{"formula": "La atom inserted into amorphous Ru72B28", "case": "initial guess: largest voids, structure relaxed, mean across sites", "xc": "PBEsol on r2SCAN geometries", "remark": "not checked against measurements; a learned potential made the glass; some hops end in hardly any well; other atoms move most in some hops", "insertion energy at the transition state of the easiest hop, with respect to bulk La [eV]": 3.68}
{"formula": "an extra Ge atom in amorphous Ti37Al27C36", "case": "relaxed from the largest voids, mean over sites", "xc": "PBEsol on r2SCAN geometries", "remark": "the same calculation in r2SCAN missed its lab check; a learned potential made the glass; other atoms move most in some hops; an estimate, as the glass settled further at some sites; single hops understate the barrier to diffusion", "insertion energy at the transition state of the easiest hop, with respect to bulk Ge [eV]": 1.33}
{"formula": "an extra B atom in amorphous Ta2N", "case": "relaxed from the largest voids, mean over sites", "xc": "PBEsol on r2SCAN geometries", "remark": "the same calculation in r2SCAN missed its lab check; a learned potential made the glass; some hops end in hardly any well; an estimate, as the glass settled further at some sites; single hops understate the barrier to diffusion", "insertion energy at the transition state of the easiest hop, with respect to bulk B [eV]": 0.77}
{"formula": "Hf atom inserted into amorphous W2N", "case": "initial guess: largest voids, structure relaxed, mean across sites", "xc": "r2SCAN", "remark": "this method missed its lab check; a learned potential made the glass; an estimate, as the glass settled further at some sites; single hops understate the barrier to diffusion", "insertion energy at the transition state of the easiest hop, with respect to bulk Hf [eV]": 0.89}
{"formula": "Re atom inserted into amorphous Ta50Si20N30", "case": "initial guess: largest voids, structure relaxed, mean across sites", "xc": "r2SCAN", "remark": "this method missed its lab check; a learned potential made the glass; an estimate, as the glass settled further at some sites; single hops understate the barrier to diffusion", "insertion energy at the transition state of the easiest hop, with respect to bulk Re [eV]": 2.06}
{"formula": "Na atom inserted into amorphous Ta4N5", "case": "initial guess: largest voids, structure relaxed, mean across sites", "xc": "r2SCAN", "remark": "this method missed its lab check; a learned potential made the glass; the glass settled further at some sites; an estimate, as the glass settled further at some sites; single hops understate the barrier to diffusion", "insertion energy at the transition state of the easiest hop, with respect to bulk Na [eV]": 2.21}
{"formula": "Pd atom inserted into amorphous WN", "case": "initial guess: largest voids, structure relaxed, mean across sites", "xc": "r2SCAN", "remark": "this method missed its lab check; a learned potential made the glass; an estimate, as the glass settled further at some sites; the glass settled further at some sites; other atoms move most in some hops; single hops understate the barrier to diffusion", "insertion energy at the transition state of the easiest hop, with respect to bulk Pd [eV]": 2.41}
{"formula": "Mo atom inserted into amorphous W2C", "case": "initial guess: largest voids, structure relaxed, mean across sites", "xc": "PBEsol on r2SCAN geometries", "remark": "the same calculation in r2SCAN missed its lab check; a learned potential made the glass; an estimate, as the glass settled further at some sites; single hops understate the barrier to diffusion", "insertion energy at the transition state of the easiest hop, with respect to bulk Mo [eV]": 3.41}
{"formula": "Pd atom inserted into amorphous Ru80P20", "case": "initial guess: largest voids, structure relaxed, mean across sites", "xc": "RPBE on r2SCAN geometries", "remark": "not checked against measurements; a learned potential made the glass; some hops don't start from their lowest state", "insertion energy at the transition state of the easiest hop, with respect to bulk Pd [eV]": 1.94}
{"formula": "Re atom inserted into amorphous Ta36Si14N50", "case": "initial guess: largest voids, structure relaxed, mean across sites", "xc": "PBEsol on r2SCAN geometries", "remark": "the same calculation in r2SCAN missed its lab check; a learned potential made the glass; the electronic state varies in some hops; the glass settled further at some sites; an estimate, as the glass settled further at some sites; single hops understate the barrier to diffusion", "insertion energy at the transition state of the easiest hop, with respect to bulk Re [eV]": 2.43}
{"formula": "Al atom inserted into amorphous TaN", "case": "initial guess: largest voids, structure relaxed, mean across sites", "xc": "PBEsol on r2SCAN geometries", "remark": "the same calculation in r2SCAN missed its lab check; a learned potential made the glass; some hops end in hardly any well; some hops don't start from their lowest state; an estimate, as the glass settled further at some sites; single hops understate the barrier to diffusion", "insertion energy at the transition state of the easiest hop, with respect to bulk Al [eV]": 1.56}
{"formula": "Ti atom inserted into amorphous W2C", "case": "initial guess: largest voids, structure relaxed, mean across sites", "xc": "PBEsol on r2SCAN geometries", "remark": "the same calculation in r2SCAN missed its lab check; a learned potential made the glass; the glass settled further at some sites; other atoms move most in some hops; an estimate, as the glass settled further at some sites; some hops end in hardly any well; single hops understate the barrier to diffusion", "insertion energy at the transition state of the easiest hop, with respect to bulk Ti [eV]": 2.33}